Computed values

monoclinic HfO2, space group P21/c, with In on 6.25% and Nb on 6.25% of cation sites, stress-free, one quasi-random Hf28In2Nb2O64 cell
functional: r2SCAN+rVV10
average dynamical charge of In, Born (transverse): 3.67 e
average dynamical charge of Hf, Born (transverse): 5.16 e
average dynamical charge of Nb, Born (transverse): 6.19 e
average dynamical charge of O, Born (transverse): -2.57 e